First-principles data

MgCoF4 [I-42m] was studied in r2SCAN+U, where its energy separation to the next valence band of the same spin equals 0.01 eV.